* single Nb atom on Te-deficient freestanding monolayer 1H-MoTe<sub>2</sub>, one Te atom removed from the top surface, where it lands from above: r2SCAN+rVV10 q<sub>Bader</sub>(Nb) 0.74 e, Hirshfeld atomic spin moment, Nb 0.16 μB, net spin moment 1 μB, minimum Nb–Mo distance 2.55 angstrom
* tantalum monocarbide (TaC) (Fm-3m, cubic), migration of the Nb interstitial: DFT (r2SCAN) Bader charge on Nb in the most stable configuration 0.99 e, magnetic moment of Nb in the lowest-energy state 0 μB, defect-induced volume change upon relaxation, lowest-energy state 28.5 Å³, shortest Nb–C interatomic distance in the most stable configuration 2.02 angstrom, shortest Nb–Ta interatomic distance in the most stable configuration 2.25 angstrom
* molybdenum (Mo) (Im-3m, cubic), decohesion at a (100) layer of niobium atoms substituting for molybdenum, 2.52 Nb per nm² or 1 per 4 primitive cells of the plane, neutral cell, cut between atomic planes 1.58 Å apart, with Nb in the crystal before cleaving: DFT (r2SCAN) (remark: may be of another magnetic state; r2SCAN probably overstates the clean faces' magnetism) Nb Bader charge 0.66 e, minimum Nb-Mo distance 2.747 angstrom, length increase ΔL perpendicular to the sheet 0.03 angstrom